DFT results

We ran HSE06 on r²SCAN geometries on an H atom (of a hydroxyl; nearest O at 0.983 and 1.79 Å; its O has Ga at 1.87 Å (which has 4 O), In at 2.26 Å (6 O)) at interstitial H (charge +1; as a hydroxyl; nearest metals Ga at 2.4 Å, Ga at 2.6 Å, In at 2.7 Å, In at 2.8 Å and Ga at 2.9 Å) in a-InGaZnO4 cooled at a rate of 270 × 10¹² K/s (remark: such values missed their lab check, which had only other elements; a learned potential made the glass) and found that its C_Q(²H) is 0.235 MHz and its ηQ is 0.07.

We ran HSE06-D3(BJ)//r²SCAN+rVV10 on the reaction [C7H5O2]* + Ru(tmm)(CO)3 → [C7H5O2]Ru(tmm)(CO)2* + CO (Ru(tmm)(CO)3 = tricarbonyl(trimethylenemethane)ruthenium) at a full inhibitor layer of benzoic acid (bound by PhCOOH + NH2* → C7H5O2* + NH3; 4.3 per nm²), less one molecule per cell, on non-crystalline Si3N4 with 4.3 surface NH2 and 4.3 surface NH per square nanometer (A = 1.16 nm² per cell) (remark: not checked against measurements; its edge-sharing tetrahedra may be unusually reactive; one patch of a glass that a learned potential made; the slab has a lower form) and found that its energy of the transition state with respect to the separated reactants is 1.37 eV, its transition-state energy relative to the adsorbed state is 1.98 eV, its reaction energy before product desorption, relative to the separated reactants is 1.19 eV and its reaction energy to the fully separated products, referenced to the separated reactants is 1.21 eV.

When a free-standing (011) film of 12 cation layers cut from antipolar orthorhombic (Pbca) ZrO2 (indexed on a 10.1 × 5.3 × 5.1 Å cell, bare) is calculated with r²SCAN+rVV10 (remark: not checked against measurements), the vertical distance from cation layer 1 to cation layer 2, counted from the surface and averaged over the upper and lower faces is 1.644 Å, the vertical distance from cation layer 2 to cation layer 3, counted from the surface and averaged over the upper and lower faces is 1.886 Å, the vertical distance from cation layer 3 to cation layer 4, counted from the surface and averaged over the upper and lower faces is 1.828 Å, the vertical distance from cation layer 4 to cation layer 5, counted from the surface and averaged over the upper and lower faces is 1.831 Å, the vertical distance from cation layer 5 to cation layer 6, counted from the surface and averaged over the upper and lower faces is 1.823 Å and the vertical distance from cation layer 6 to cation layer 7, counted from the surface and averaged over the upper and lower faces is 1.832 Å.

When gaseous W(N2) (name: (dinitrogen)tungsten) is calculated with r²SCAN-D4//ωB97X-D3(BJ) (remark: not checked against measurements; includes a large, rough spin-orbit shift; a ground state's spin is unsure), the vertical ionization energy is 6.83 eV, the adiabatic ionization energy (AIE) is 6.91 eV and the E(neutral) − E(anion) with both at the neutral equilibrium geometry is 0.78 eV.

When NH3 adsorbate on Al3Ta(110), Al-terminated is calculated with detailed balance with unit sticking on rev-vdW-DF2 (remark: this method missed its lab check on binding energies), the common logarithm of the desorption rate coefficient k_des in s⁻¹ at 200 °C is 6.7, the common logarithm of the desorption rate coefficient k_des in s⁻¹ at 300 °C is 8.0 and the common logarithm of the desorption rate coefficient k_des in s⁻¹ at 400 °C is 9.0.

We ran r²SCAN+rVV10//rev-vdW-DF2 on the reaction cyclo[CH2CH2CH2CH2CH]* → cyclo[CH2CH2CH2CHCH]* + H* on N-terminated ε-TaN(10-11) (remark: the same calculation in rev-vdW-DF2 missed its lab check) and found that its barrier height from the adsorbed reactant to the transition state is 0.40 eV.

When a C atom (in C9H24HfN3; bonded to 2 H, N and C; one of 3 alike) of the adsorbed product of the step O-H* + Hf(NEtMe)4 → O-Hf(NEtMe)3* + HNEtMe on hydroxylated β-Ga2O3(010), with 5.8 terminal OH and 5.8 bridging OH per nm² (coverage 0.73 per nm²) is calculated with HSE06 ΔSCF on r²SCAN+rVV10 geometries (remark: not checked against measurements; the product may have lower forms), the C 1s BE shift from C with 2 H, N and C as bonded neighbors in TEMAH vapor is -0.97 eV.

We ran r²SCAN+rVV10 on Nb substituting for Mo adjacent to V_Te in free-standing monolayer 2H-MoTe2 (remark: a lower bound, as the guest's own compounds aren't counted; not checked against measurements) and found that its formation energy of the neutral defect under Mo-rich conditions, with μ_Nb referenced to bcc Nb is 1.55 eV and its formation energy of the neutral defect under Te-rich conditions, with μ_Nb referenced to bcc Nb is 1.22 eV.

When the reaction H2Se(g) → SeH* + H* (dissociative adsorption) at two bonded surface atoms (bare Si and bare Si) on otherwise H-covered Si(110) (1.25 nm² cell) is calculated with RPBE//r²SCAN+rVV10 (remark: r2SCAN+rVV10 missed its lab check on barriers), the forward reaction barrier from the adsorbed state is 0.04 eV, the ETS − E(separated reactants) is -0.21 eV and the energy barrier of the reverse step is 1.94 eV.

When the initial uptake of MoCl5 after the inhibitor ethanol (100 Pa; a full layer wherever it stays) on bare Mo(110) versus amorphous Si3N4 with 4.3 NH2 and 4.3 NH per nm² (precursor at 10 Pa) is calculated with transition-state theory on optB88-vdW//r²SCAN+rVV10 (no better than guessing on published processes) (remark: r2SCAN+rVV10 missed its lab check on sticking probabilities; first steps on ideal surfaces, not a film's selectivity; one patch of a glass that a learned potential made; the slab has a lower form; this approach missed its lab check on selectivity; uptake on Mo(110) is rough; uptake on Si3N4 is rough), the log10[uptake rate on Mo(110) / uptake rate on Si3N4] at 250 °C is 0.0, the log10[uptake rate on Mo(110) / uptake rate on Si3N4] at 400 °C is 0.0 and the log10[uptake rate on Mo(110) / uptake rate on Si3N4] at 550 °C is 0.4.

We ran optB88-vdW//rev-vdW-DF2 on atomic Br adsorbed on Mo(110) precovered with 5.3 Br per nm² (1.12 nm² cell) (remark: the same calculation in rev-vdW-DF2 missed its lab check on clean surfaces; the layer rearranges into a higher form than its reference, and a lower one may exist) and found that its adsorbate binding energy (negative = attractive) is -3.42 eV and its coverage-induced change in adsorption energy from the clean surface (positive if weaker) is 0.60 eV.

When wurtzite AlN alloyed with B at 16.7% of the cation sites ((0001) film, -2% biaxial strain, one Al40B8N48 SQS, single-domain) is calculated with DFT-PBEsol (remark: not checked against measurements; linear only in small strains), the elastic modulus C11 is 455 GPa, the elastic modulus C12 is 176 GPa, the elastic modulus C13 is 120 GPa, the elastic modulus C33 is 410 GPa and the elastic modulus C44 is 115 GPa.

We ran r²SCAN+rVV10 on the reaction GaCl3(g) + H* → GaCl2* + HCl(g) (exchange with a surface group; the two bonds swap partners) at a surface Ge atom next to Ge on H-covered Si(001)-2×1 (A = 2.36 nm² per surface cell) (remark: not checked against measurements) and found that its pre-reaction adsorption energy, negative when bound is -0.72 eV, its reaction energy with both reactants and products at infinite separation is 0.04 eV, its ΔE_rxn from the separated reactants to the adsorbed products, prior to desorption is -0.35 eV and its energy of desorption of the gaseous product is 0.39 eV.

We ran r²SCAN+rVV10 on SiCl4 adsorbed at a fluorinated α-Al2O3(0001) surface carrying 5.1 singly coordinated and 5.1 bridging F atoms per nm² (intact molecule, surface coverage 0.73 nm^-2) and found that its surface deformation energy is 0.09 eV, its adsorbate contribution to the deformation energy is 0.01 eV, its ΔE_int of the deformed adsorbate and slab is -0.50 eV, its nonlocal dispersion contribution to the adsorption energy is -0.31 eV, its change in zero-point energy upon adsorption is 0.02 eV and its largest harmonic wavenumber of the adsorbed species is 623 cm-1.

We ran transition-state theory on rev-vdW-DF2//r²SCAN+rVV10 on the reaction OH* + nPrCOOH → C4H7O2* + H2O (nPrCOOH = butanoic acid) on methylated amorphous SiO2 as a model for SiOCH, with 2.8 Si–CH3 nm⁻² and 1.4 OH nm⁻² (lateral cell area 1.45 nm², under 10 Pa of gas) (remark: this method missed its lab check on sticking probabilities; one patch of a glass that a learned potential made; the slab may have a lower form) and found that its log10 of the site-normalised net rate (s⁻¹) at 150 °C, parallel reactions not considered is -0.7, its log10 of the site-normalised net rate (s⁻¹) at 250 °C, parallel reactions not considered is -0.9, its log10 of the site-normalised net rate (s⁻¹) at 350 °C, parallel reactions not considered is -1.0 and its log10 of the site-normalised net rate (s⁻¹) at 450 °C, parallel reactions not considered is -1.1.

When CH3CH(CH3)CH3* formation via Ru(CH3CH(CH2)CH3)Cl3* + H* → RuCl3* + CH3CH(CH3)CH3* on the RuAl(100) surface terminated by aluminum is calculated with harmonic transition-state theory on RPBE//rev-vdW-DF2 (remark: a lower minimum lies just before the saddle), the log₁₀(k1/s⁻¹), forward step, per site with θ = 1 for each adsorbed reactant, T = 200 °C is 9.8, the log₁₀(k1/s⁻¹), forward step, per site with θ = 1 for each adsorbed reactant, T = 300 °C is 10.5 and the log₁₀(k1/s⁻¹), forward step, per site with θ = 1 for each adsorbed reactant, T = 400 °C is 10.9.

We ran B2GP-PLYP-D3(BJ)//ωB97X-D3(BJ) on the gas-phase dissociation W(tBu)F5 → W(tBu)F4 + F (remark: not checked against measurements) and found that its BDE(0 K) is 4.24 eV.

We ran RPBE//rev-vdW-DF2 on CH3CH2CH* dissociation to CH3CH2C* + H* at the (10-15) surface of ruthenium (remark: not checked against measurements) and found that its ΔE_rxn (species adsorbed separately) is -0.32 eV.

When an O atom (bonded to 3 In and 1 Ga; 2.78 Å from the defect) at an O vacancy holding one H (charge +1; as H on metal; the missing O was bonded to 1 In and 2 Ga; nearest metals Ga at 2.1 Å, Ga at 2.5 Å, In at 3.1 Å, Ga at 3.2 Å and Ga at 3.6 Å) in amorphous indium gallium oxide with an atomic In:Ga ratio of 2:1 is calculated with DFT-r2SCAN (remark: not checked against measurements; a learned potential made the glass; without the cell's charged background, about 0.2 eV higher per unit of positive charge; with the core hole its sign may differ), the initial-state O 1s core-level binding energy shift relative to the O average in the defect-free film is 0.26 eV and the initial-state oxygen 1s core-electron binding energy minus that of the same atom without the defect is 0.14 eV.

We ran DD-PBE0 on r²SCAN+rVV10 geometries on perovskite SrTiO3 with 1 Mg for Ti and 1 O vacancy in 4 formula units (lowest arrangement found, stress-free, space group Pm) (remark: not checked against measurements) and found that its theoretical Eg is 3.5 eV.

When P on N's site next to interstitial F in wurtzite GaN [P63mc] (charge 0, spin 1/2, about Cs symmetry, nucleus: N with 4 Ga at 1.93 to 1.98 Å, 3.19 Å from the atom with the most spin) is calculated with DFT-HSE06 (remark: this charge is never the stable one), the ¹⁴N HFC principal value Aii (lowest in magnitude) is 9.62 MHz, the principal component of A(¹⁴N) with the second-largest magnitude is 9.77 MHz, the ¹⁴N HFC tensor principal value of greatest magnitude is 24.1 MHz and the core contribution to A_iso(¹⁴N) is -4.70 MHz.

We ran transition-state theory on r²SCAN+rVV10 on a single Ir adatom at a step along the close-packed direction of Ir(100) (remark: this method missed its lab check on barriers) and found that its hop frequency per pathway along the bottom of the step at 25 °C is 8.7e-07 s⁻¹, its hop frequency per pathway along the bottom of the step at 100 °C is 0.0049 s⁻¹, its hop frequency per pathway along the bottom of the step at 250 °C is 92 s⁻¹ and its hop frequency per pathway along the bottom of the step at 400 °C is 21000 s⁻¹.

When polar orthorhombic HfO2 (space group Pca2_1) with 12.5% of the cations replaced by In and 12.5% by Nb (zero stress, single Hf24In4Nb4O64 SQS, single domain, axis 1 ∥ long axis, axis 3 ∥ P (fluorite reference)) is calculated with DFT-PBEsol (remark: not checked against measurements), the elastic modulus C44 is 84 GPa, the elastic modulus C55 is 79 GPa and the elastic modulus C66 is 118 GPa.

We ran r²SCAN + defect scattering theory on Ni on Co's site in CoSi2 [Fm-3m] (remark: not checked against measurements) and found that its residual resistivity per atomic percent in the dilute limit is 0.581 μΩ cm per at.%.

When tetrakis(dimethylamido)titanium adsorbed on a-TiO2 slab with 4.1 surface OH per nm² (A = 1.46 nm² per cell) is calculated with rev-vdW-DF2//r²SCAN+rVV10 (remark: not checked against measurements; one patch of a glass that a learned potential made), the adsorption energy for molecular (undissociated) adsorption, negative if favorable is -1.49 eV.

We ran r²SCAN + harmonic transition-state theory on a regular Zn-O bond near the interface of amorphous HfO2 on amorphous InGaZn4O7 (1.9 Å into the amorphous InGaZn4O7 from interface 2, total charge 0, reaction: among the atoms of Zn-O + HF, a step that breaks Zn-O, Zn-F, O-Hf, Hf-O and O-H and forms Zn-F, O-Hf, O-H and Hf-O) (remark: one path at one site in one model; a more direct path may be much lower; may include a change elsewhere in the stack; an end point may not be fully relaxed; only H's modes are counted; no tunnelling; not checked against measurements) and found that its H/D KIE for the forward step at 125 °C is 1.7, its H/D KIE for the forward step at 400 °C is 1.6, its hydrogen-to-deuterium isotope effect on the backward reaction rate at 125 °C is 1.5 and its hydrogen-to-deuterium isotope effect on the backward reaction rate at 400 °C is 1.4.

We ran transition-state theory on optB88-vdW//r²SCAN+rVV10 (no better than guessing on published processes) on the initial uptake of Hf(NO3)4 after the inhibitor acetylacetone (enol) (100 Pa; a layer with a one-molecule gap in each cell wherever it stays) on clean Cu(111) compared with amorphous SiO2 with an OH density of 4.1 nm⁻² (P_prec = 10 Pa) (remark: r2SCAN+rVV10 missed its lab check on sticking probabilities; first steps on ideal surfaces, not a film's selectivity; one patch of a glass that a learned potential made; the limits are for a further step that takes 1 s or no time; the slab has a lower form; this approach missed its lab check on selectivity; uptake on Cu(111) may be too high) and found that its lower limit of log_10[R_uptake(Cu(111))/R_uptake(SiO2)] at 150 °C is 0.0 and its upper end of the range of log10(rate on Cu(111) / rate on SiO2) for uptake at 150 °C is 1.5.

When a Si atom (bonded to 1 H at 1.47 Å, 2 O at 1.62 to 1.75 Å and 1 Si at 2.32 Å; bonded to the added H; 0.2 Å into the Si from the interface) at interstitial H (charge +1; 0.4 Å into the amorphous SiO2 from the interface) in a stack of SiO2 on Si(001) under 1.5% biaxial tension is calculated with PBEsol ΔSCF on HSE06 geometries (remark: atoms' shifts narrowly missed their lab check; one small model of the interface; includes a wider rearrangement of the stack; the frozen core made Si's shifts 12% too large in test molecules), the ΔEB(Si 2p) relative to the same atom in the defect-free system is 0.47 eV, the contribution of initial-state effects to the silicon 2p XPS shift compared with the same atom without the defect is 0.60 eV and the ΔEB^final(Si 2p), screening term only, vs. the same atom without the defect is -0.13 eV.

We ran harmonic transition-state theory on r²SCAN+rVV10//rev-vdW-DF2 on CHC(C)O(ads) → CCO(ads) + CH(ads) on O-covered Rh(211), initial O coverage 16.9 atoms nm⁻² (in-plane cell area 1.07 nm²) (remark: the same calculation in rev-vdW-DF2 missed its lab check on clean surfaces' barriers; the surface itself rearranges; an adsorbed state may be short-lived; the layer rearranges into a lower form than its reference; the layer has a lower arrangement that the search missed; the energy of spin polarization is rev-vdW-DF2's; the layer rearranges into a higher form than its reference, and a lower one may exist; may include a further rebuilding of the surface; the layer is metastable; the slab's lower magnetic state isn't used) and found that its log10 of the reverse rate coefficient in s⁻¹ per surface site at 300 °C, for unit coverages of the reacting species is -2.5.

We ran DFT-HSE06 on W-site vanadium in 2H-S2W (remark: this method missed its lab check on levels) and found that its zero-phonon line for electron capture in charge state 0 is 1.41 eV, its relaxation energy for electron capture in charge state 0 is 0.01 eV, its luminescence band maximum for radiative capture of an electron by the defect with charge 0 is 1.40 eV and its 300 K emission peak width (FWHM) for capture of a CBM electron by the 0 charge state is 0.05 eV.

When dimethylaluminum chloride on clean TiN(100) (intact molecule, surface coverage 0.86 nm^-2) is calculated with rev-vdW-DF2 (remark: the same calculation in r2SCAN+rVV10 missed its lab check), the adsorption energy referenced to ½ [Me2AlCl]2 is -1.40 eV.

We ran r²SCAN-D4//ωB97X-D3(BJ) on the gas-phase dissociative electron attachment e⁻ + Se(vinyl)Cl → SeCl⁻ + C2H3 (remark: not checked against measurements) and found that its thermochemical threshold Eth(0 K) is 0.56 eV.